F-terminated α-Al2O3(0001) (10.2 F/nm²), reaction AlI2* + F* + SiI4(g) → AlI3* + SiFI3(g) at a top Al atom (originally bonded to 3 F and 3 O), in a rebuilt form of the surface, 1.37 nm² cell; HSE06-D3(BJ)//r2SCAN+rVV10 (remark: not checked against measurements; a state may be metastable; the starting site has a lower form; the surface has many rebuilt forms, and lower ones may exist); reaction energy of the ligand's uptake: 0.79 eV
non-crystalline HfO2 with 6.7 F atoms per square nanometre, reaction Hf(OCH3)* + F* + Si(CH3)3(OCH3)(g) → Hf(OCH3)2* + SiF(CH3)3(g) at a top Hf atom (originally bonded to 5 F and 1 O), 1.19 nm² cell; r2SCAN+rVV10 (remark: not checked against measurements; one patch of a glass that a learned potential made; the surface is metastable, as it has a lower form); reaction energy of the ligand's uptake: -0.48 eV